anatase titania, Cu-on-Ti substitution (Cu_{Ti}), charge -2, spin 1/2, about C2v symmetry, nucleus: O with 2 Ti at 1.83 to 1.84 Å and 1 Cu at 2.24 Å, 2.24 Å from the atom with the most spin by HSE06 hybrid DFT -> spin-up minus spin-down p occupation in the atom's PAW sphere 0.010 electrons